CoAsO4 [C2/m], +1.2% biaxial strain in the (100) plane by HISS → computed band gap 5.3 eV